Computed values

niobium indium carbide MAX phase(10-10) surface (space group P6_3/mmc, No. 194) (top layer In (out of Nb2In), then 2 Nb (out of Nb2In) and 2 C) was studied in r2SCAN, where its E_vac − E_F equals 4.02 eV.
Be13Ca(111) surface (space group Fm-3c, No. 226) (top layer half a layer of Be, then Ca) was studied in r2SCAN, where its E_vac − E_F equals 3.62 eV.
InHf6N(3-2-12) surface (space group R-3, No. 148) (top layer InHf6N, then InHf6N) was studied in r2SCAN, where its E_vac − E_F equals 3.75 eV.
Within r2SCAN, the (101) surface of TaVW (space group Imma) (ending in Ta over V) is found to have an E_vac − E_F of 4.07 eV.
AlPt2TiSr(103) surface (space group I-4m2, No. 119) (top layer Al, then Pt) was studied in r2SCAN, where its E_vac − E_F equals 3.62 eV.
ZnNi4Ca2P3(001) surface (space group P-4m2, No. 115) (top layer Ca, then P) was studied in r2SCAN, where its E_vac − E_F equals 2.65 eV.
Within r2SCAN, TiSc4N4(110) surface (space group I4/m, No. 87) (top layer Ti, then ScN) is found to have an E_vac − E_F of 2.81 eV.
InIr2RhMg2Y3(031) surface (space group Amm2, No. 38) (top layer Mg, then 2 Y) was studied in r2SCAN, where its E_vac − E_F equals 2.98 eV.
Ga2AuTi(100) surface (space group P4/mmm, No. 123) (top layer AuGa, then TiGa) was studied in r2SCAN, where its E_vac − E_F equals 4.48 eV.
Al7Au3Ho(0001) surface (space group R-3c, No. 167) (top layer Ho, then 3 Al) was studied in r2SCAN, where its E_vac − E_F equals 3.67 eV.
Within r2SCAN, the (103) surface of TbFe2Si2 (space group I4/mmm) (ending in Fe over Si) is found to have an E_vac − E_F of 3.90 eV.
GaAu2MgSr(001) surface (space group I-4m2, No. 119) (top layer half a layer of Au, then Sr) was studied in r2SCAN, where its E_vac − E_F equals 3.44 eV.